## stepped Si(001)-2x1:H surface, SB steps, no rebonding at the edge, reaction AsH3(g) + H* → AsH2* + H2(g) (exchange with a surface group; the two bonds swap partners) at a surface Si atom at a step's edge, 4.73 nm² supercell
transition-state theory on HSE06-D3(BJ)//r2SCAN+rVV10 results
remark: not checked against measurements
log10 k_ads→TS (k in s⁻¹) at 800 °C: 2.5

## Si0.5Ge0.5(100)-(2×1), with one H on each dimer atom, etch step (*Si)2Ge(OH)2 + H2O(g) + H2O(g) → (*Si)Ge(OH)3 + *SiH + H2O(g) (H2O breaking the Ge-Si back bond, with a second H2O as the proton's relay; once the site has reacted with 1 H2O), at the Ge that starts bonded to O at 1.79, O at 1.81, Si at 2.40 and Si at 2.41 Å, whose 2.40 Å bond breaks, 1.22 nm² cell
transition-state theory on r2SCAN+rVV10 results
remark: this method missed its lab check on barriers; one random arrangement of the alloy
log10 of the elementary-step rate constant in s⁻¹ from the adsorbed state at T = 25 °C: -23.7
log10 of the elementary-step rate constant in s⁻¹ from the adsorbed state at T = 250 °C: -8.6
log10 of the elementary-step rate constant in s⁻¹ from the adsorbed state at T = 600 °C: -0.6

## SiO2(101) surface (α-cristobalite) bearing 4.9 OH/nm² as single silanols, reaction O-H* + SiMe(OMe)3 → O-SiMe(OMe)2* + MeOH (first ligand exchange), 1.63 nm² supercell
transition-state theory on rev-vdW-DF2//r2SCAN+rVV10 results
remark: r2SCAN+rVV10 missed its lab check on barriers; a higher saddle may lie on the way
log10 k_ads→TS (k in s⁻¹) at 100 °C: -1.5
log10 k_ads→TS (k in s⁻¹) at 200 °C: 1.2
log10 k_ads→TS (k in s⁻¹) at 300 °C: 3.0
log10 k_ads→TS (k in s⁻¹) at 400 °C: 4.2